Pd2AuGa2 intermetallic in P4/mbm, (1 0 0) facet, 3.6 Å film by DFT-HSE06 => calculated bandgap energy 0.00 eV
HfZrTi2N4 in P4mm by DFT-PBEsol => electronic DOS in a window of about ±0.2 eV centered on the Fermi energy 0.387 states/eV per atom, modulus of rigidity (Hill average) 173.7 GPa, polycrystalline Young's modulus (Hill) 429.9 GPa, C11 503.4 GPa, C12 225.2 GPa, C13 106.7 GPa
ZnIn2Se3S in Cm by DFT-PBEsol => orientationally averaged effective hole mass (harmonic average) 0.277 m_e, modulus of rigidity (Hill average) 20.75 GPa, polycrystalline Young's modulus (Hill) 53.00 GPa, highest zone-center phonon frequency of the computed cell 296.2 1/cm, E_mix (ref. ZnIn2Se4 and ZnIn2S4, both P-42m) 2.426 meV atom⁻¹, νH 0.277
AlB2PAs2 (1 0 0) in Imm2, 3.5 Å film by DFT-PBEsol => VBM depth below vacuum 5.55 eV
Ru2Co2NiAl5 intermetallic in R-3m, (11-20) facet, 8.2 Å film by DFT-r2SCAN => surface energy per unit area 2.44 J/m^2
BaSrPt intermetallic in F-43m by DFT-r2SCAN => mean atomic volume 35.8 Å³ per atom
MnRhCoZn intermetallic in F-43m, (1 1 0) facet, 4.1 Å film by DFT-PBEsol => surface energy per unit area 2.14 J/m^2
Nb2WMoSe8 in P-6m2, neutral F interstitial, 36-atom cell by HSE06+D3(BJ) => electronic DOS in a window of about ±0.4 eV centered on the Fermi energy 0.184 states/eV per atom
TiAuZnAl in P2/m by r2SCAN+D3(BJ)-ATM => mean atomic volume 15.4 Å³ per atom
BaAu2SiSe4 in I222, Ga substituting for Si, 1 in 4 by DFT-r2SCAN => cell parameter a 6.766 Å, unit cell dimension b 7.678 Å, c lattice constant 8.419 Å, average of the 4 shortest interatomic distances from the doping site 2.418 Å, lattice volume change on a per-atom basis -1.845 %
calcium bismuth oxide CaBi2O6 in P-31m, (11-20) facet, 8.3 Å film by DFT-PBEsol => E_vac − E_CBM 6.40 eV
ytterbium gold antimonide YbAuSb in P6_3mc, (10-10) facet, 4.0 Å film by r2SCAN+D4+SOC (remark: doubtful: it includes the strain energy of another functional's geometry) => surface energy per unit area 0.94 J/m^2
V3Cr4 in R-3, Mn substituting for Cr (next to 8 Cr), 1 in 16 by DFT-r2SCAN => substitution energy E_sub -0.10 eV
In5NAs3Sb (11-20) in R3m, 6.3 Å film by r2SCAN+SOC => E_vac − E_CBM 4.36 eV
Pt8GaCu7 intermetallic in C2/m, middle pair by DFT-PBEsol (remark: doubtful: the cell, or its vacuum, may be too small for this result) => defect pairing energy (negative when pairing is favourable) 0.022 eV
NaCdAs in Pnma, (001) surface, 8.0 Å film by SG4 (remark: doubtful: it includes the strain energy of another functional's geometry) => surface energy per unit area 0.50 J/m^2